Within HSE06@PBE, In2Ga2BAlAs6 (Cm, monoclinic) is found to have a calculated band gap E_g of 1.0 eV.
Within PBE0, the point defect Bi(Te) (next to 2 Mn and 2 Zn) in MnZn2Te3 (Cm, monoclinic) (1 in 18) is found to have a calculated largest eigenvalue gap in the neighborhood of the Fermi level of 1.227 eV, a calculated electronic gap between occupied and empty levels of 1.126 eV, a M_tot per cell of 1 μB and a largest on-site spin moment of 4.449 μB.